First-principles data

1. zinc-blende GaSb [F-43m], Br on Sb's site: HSE distance from the Br atom to its nearest neighbour, Ga (charge +2) 2.79 Å, displacement of the Br atom from the lattice site (charge +2) 0.09 Å, distance from the Br atom to its nearest neighbour, Ga (charge +1) 2.74 Å, displacement of the Br atom from the lattice site (charge +1) 0.10 Å, distance from the Br atom to its nearest neighbour, Ga (charge 0) 2.71 Å, displacement of the Br atom from the lattice site (charge 0) 0.03 Å